DFT results

CsFeF$_3$ (cesium iron fluoride) (Pm$\bar{3}$m) | r²SCAN+rVV10 | spin polarization near the Fermi level: -100 % | maximum site-projected spin moment: 3.636 μB
Co-Au-Sn compound Co$_3$AuSn$_2$ (P$\bar{3}$m1), (10$\bar{1}$0)-oriented surface, 3.7 Å thick | DFT-r2SCAN | spin polarization near the Fermi level: -9.73 % | maximum site-projected spin moment: 2.135 μB
V-Al compound VAl$_{12}$ (Im$\bar{3}$), (001)-oriented surface, 7.5 Å thick | r²SCAN+rVV10 | spin polarization near the Fermi level: 1.52 % | maximum site-projected spin moment: 1.541 μB
Ni-In compound Ni$_3$In (P6$_3$/mmc), substitutional Y on the In site (Y$_\text{In}$), 1/6 substitution | DFT-HSE06 (remark: doubtful: the average over energy may be far from the value at the Fermi level itself, and can even change the other way) | spin polarization near the Fermi level: -27.90 %
Co-Fe-Al compound Co$_2$FeAl (Fm$\bar{3}$m), substitutional Ag on the Co site (Ag$_\text{Co}$), x_Ag = 12.5% | BEEF-vdW (remark: doubtful) | spin polarization near the Fermi level: -31.72 %
Mn-Cu-Al compound MnCu$_3$Al$_6$ (P3m1), (11$\bar{2}$0)-oriented surface, 8.2 Å thick | HSE12s (remark: doubtful) | spin polarization near the Fermi level: -26.26 %
ordered CoTeCl$_{0.5}$Br$_{0.5}$ (Pmm2) | r²SCAN+rVV10 | spin polarization near the Fermi level: -5.80 % | maximum site-projected spin moment: 0.310 μB
Ta-Fe-Al compound TaFe$_4$Al$_3$ (P4/mmm), (110)-oriented surface, 4.1 Å thick | DFT-PBEsol (remark: doubtful) | spin polarization near the Fermi level: -49.72 %
Heusler Co$_2$MnGa, substitutional Re on the Ga site (Re$_\text{Ga}$), x_Re = 12.5% | N12 (remark: doubtful: the average over energy may be far from the value at the Fermi level itself, and can even change the other way) | spin polarization near the Fermi level: 58.92 %
Li$_{14}$MnCuO$_9$ (lithium manganese copper oxide) (P3) | DFT-PBEsol (remark: doubtful) | spin polarization near the Fermi level: 55.13 %
ScPdNi2 (P4/mmm), Ag substituting for Pd, 1 in 8 | EV93 (remark: doubtful: the average over energy may be far from the value at the Fermi level itself, and can even change the other way) | spin polarization near the Fermi level: -27.70 %
Sr$_3$LaFe$_4$O$_{12}$ (strontium lanthanum iron oxide) (Im$\bar{3}$m), neutral missing Sr atom (v$_\text{Sr}$), 40-atom simulation cell | DFT-HSE06 (remark: doubtful) | spin polarization near the Fermi level: 99.42 % | total magnetic moment per cell: 32 μB
Y-Cu-Bi compound Y$_6$CuBi$_2$ (P31m), neutral Bi-on-Y antisite (Bi$_\text{Y}$) (11-fold site), 27-atom simulation cell | DFT-PBEsol | spin polarization near the Fermi level: -0.02 %
CaFe$_2$SiP (I4mm), neutral missing Ca atom (v$_\text{Ca}$), 25-atom simulation cell | DFT-r2SCAN (remark: doubtful) | spin polarization near the Fermi level: -12.27 % | maximum site-projected spin moment: 2.159 μB
Ba$_4$Fe$_3$PbO$_{12}$ (barium iron lead oxide) (Im$\bar{3}$m), substitutional La on the Ba site (La$_\text{Ba}$), 1/8 substitution | N12 (remark: doubtful) | spin polarization near the Fermi level: -51.69 %
LiSr$_4$Fe$_3$O$_{12}$ (lithium strontium iron oxide) (Im$\bar{3}$m) | DFT-PBEsol (remark: doubtful) | spin polarization near the Fermi level: 13.28 %